Computed values

With DFT-PBEsol, we obtain for LiAgP2S6 (C2) (remark: doubtful) a m_h* (harmonic average over directions) of 0.985 m_e.
With DFT-PBEsol, we obtain for Sc2InGaO6 (Cm) ((001) biaxial strain, ε = +1.2%) a m_h* (harmonic average over directions) of 2.238 m_e, an energy relative to the unstrained structure of 2.211 meV/atom and a mean in-plane stress (negative in compression) of 2.715 GPa.
With DFT-PBE, we obtain for Pb2SSe (P2_1/m) (uniaxial strain ε = -1.2% along [001]) (remark: doubtful) a m_h* (harmonic average over directions) of 0.139 m_e.
Calculations on MgZnSe2 (Cm) ((100)-plane biaxial strain: +1.6%, cell clamped out of plane) with DFT-r2SCAN yield a m_h* (harmonic average over directions) of 0.533 m_e, an energy relative to the unstrained structure of 4.719 meV/atom and a mean in-plane stress (negative in compression) of 1.954 GPa.